Computed values

Within PBE+D3(BJ), a sheet of orthorhombic SiP (Cmc21) (1 layer) is found to have a mean distance to the nearest neighbour of 2.265 Å, a height between the outermost atoms of 4.734 Å, a lattice constant a of 3.503 Å and a lattice constant b of 20.27 Å.
A (010) slab of RhCoAs (Pnma) (7.6 Å thick) was studied in DFT (PBE), where its mean distance to the nearest neighbour equals 2.369 Å, its distance between the film's outermost nuclei equals 5.905 Å and its shortest distance between two atoms equals 2.306 Å.
Within DFT (PBEsol), the (11-20) surface of InGaSb2 (P3m1) (11.1 Å film) is found to have a mean distance to the nearest neighbour of 2.682 Å, a distance between the film's outermost nuclei of 9.660 Å and a shortest distance between two atoms of 2.612 Å.
A (100) slab of ordered In₀.₅Ga₀.₅P (Pmn2₁) (6.0 Å thick) was studied in DFT (PBEsol), where its mean distance to the nearest neighbour equals 2.378 Å, its distance between the film's outermost nuclei equals 4.547 Å and its shortest distance between two atoms equals 2.302 Å.
A (010) slab of CdHg₄ZnSe₆ (Cm) (12.8 Å thick) was studied in DFT (PBEsol), where its mean distance to the nearest neighbour equals 2.540 Å, its distance between the film's outermost nuclei equals 11.21 Å and its shortest distance between two atoms equals 2.416 Å.
A (010) slab of ordered Ga₀.₆Al₀.₄As (Cm) (6.0 Å thick) was studied in DFT (PBEsol), where its mean distance to the nearest neighbour equals 2.453 Å, its distance between the film's outermost nuclei equals 4.522 Å and its shortest distance between two atoms equals 2.435 Å.
The (110) surface of PtNiCu2 (Pmm2) (8.5 Å film) was studied in DFT (PBEsol), where its mean distance to the nearest neighbour equals 2.515 Å, its distance between the film's outermost nuclei equals 6.400 Å and its shortest distance between two atoms equals 2.485 Å.
Within r2SCAN meta-GGA, a (001) slab of cubic strontium disilicide (9.7 Å thick) is found to have a mean distance to the nearest neighbour of 2.640 Å, a distance between the film's outermost nuclei of 8.550 Å and a shortest distance between two atoms of 2.347 Å.
A (001) slab of rock-salt indium nitride (Fm3̄m) (13.9 Å thick) was studied in DFT (PBEsol), where its mean distance to the nearest neighbour equals 2.308 Å, its distance between the film's outermost nuclei equals 11.58 Å and its shortest distance between two atoms equals 2.298 Å.
A (112̄0) slab of Mg₂AsCl (R3m) (4.4 Å thick) was studied in DFT (PBEsol), where its mean distance to the nearest neighbour equals 2.459 Å, its distance between the film's outermost nuclei equals 3.144 Å and its shortest distance between two atoms equals 2.435 Å.
A (100) slab of ordered W₀.₂₅Mo₀.₇₅C (Imm2) (7.2 Å thick) was studied in DFT (PBEsol), where its mean distance to the nearest neighbour equals 2.103 Å, its distance between the film's outermost nuclei equals 5.602 Å and its shortest distance between two atoms equals 2.022 Å.
Within DFT (PBE), the (010) surface of HfZr3O8 (Immm) (10.4 Å film) is found to have a mean distance to the nearest neighbour of 2.035 Å, a distance between the film's outermost nuclei of 9.511 Å and a shortest distance between two atoms of 1.977 Å.